r2SCAN+rVV10 gives GaCuTiSi in Pmmm, #47 a V/N of 13.5 Å³ per atom.
r2SCAN+rVV10 predicts that LiOsB in P4/nmm has a V/N of 13.0 Å³ per atom.
GGA-PBEsol predicts that NaCl-type lutetium bismuthide has a phonon contribution to the resistivity at T = 300 K along the best-conducting axis of 20.25 μΩ-cm, a ratio of the largest to the smallest principal resistivity of 1.00, a resistivity due to phonon scattering at 77 K, calculated with Ziman's formula of 4.05 μΩ-cm, a phonon-limited temperature coefficient of resistivity α (300 K) of 0.35 % per K, an electron mean free time in the Drude model at 300 K of 30.7 fs and a ħω_p (PBEsol) of 2.81 eV.
r²SCAN gives Pb2Tl2Ge2O7 in P-3m1, #164 a calculated minimum direct band gap of 3.01 eV.
r2SCAN+rVV10 gives BiNaTe2 in R-3m, #166 a calculated density of 6.26 g/cm3, a formation energy with respect to competing phases of -63 meV per atom and a cohesive energy of 2.80 eV/atom.
r²SCAN gives Na2RbB3O6 in Cc, #9 a magnetic moment of 0.00 μ_B/atom.
r²SCAN gives magnesium germanium nitride in Pmc21, #26 a calculated density of 4.44 g/cm3, a formation energy with respect to competing phases of 38 meV per atom and a cohesive energy of 4.49 eV/atom. In the lab, MgGeN2 (Pna21) shows a density of 4.41 g/cm³ (X-ray density, X-ray powder diffraction).
r²SCAN gives IrSrK2 in P-3m1, #164 (remark: the magnetic order is undecided) a site magnetic moment (max.) of 0.59 Bohr magnetons, a spontaneous magnetization of 0.00 T, a Fermi-level spin polarization magnitude of 0.0 % and an energy of the lowest non-ferromagnetic order relative to the ferromagnetic state of -2 meV per magnetic atom.
GGA-PBEsol gives Li3Sc(BO3)2 in P-1 a magnetic moment of 0.00 μ_B/atom.
HSE06 predicts that ZrNaCsTe3 in Cmcm, #63 has a calculated band gap Eg of 0.70 eV.
r2SCAN+rVV10 predicts that SnLaNaSe4 in Ama2, #40 has a calculated density of 5.08 g/cm3 and a cohesive energy of 4.14 eV/atom.
derived from perturbation theory for the dielectric response (r2SCAN) gives bismuth selenoiodide in C2/m, #12 a birefringence in the layer plane of 0.150.
r2SCAN, of the electrons alone, at long wavelengths predicts that Bi2PbPo2Te2 in R-3m, #166 has a Δn of 0.507 and an index of refraction (n) of 5.684.
r2SCAN with independent particles and HSE06's gap, where absorption reaches 1 per μm gives KY(TeO3)2 in Pnma (remark: 0.35 eV above the gap) a photon energy at α = 1 × 10⁴ cm⁻¹ of 4.59 eV.
r2SCAN+rVV10 gives ThPCl in P4/nmm, #129 a magnetic moment of 0.00 μ_B/atom.
r2SCAN+rVV10 gives ThCBr in C2/m, #12 a calculated density of 7.63 g/cm3, a formation energy with respect to competing phases of -85 meV per atom, a cohesive energy of 6.44 eV/atom and a DOS at the Fermi level of 0.38 per eV per atom.